orthorhombic cobalt nickel boride (CoNiB2) in #38, neutral nickel vacancy, 24-atom supercell, referenced to the pure elements by DFT (PBEsol) -> E_f 2.1 eV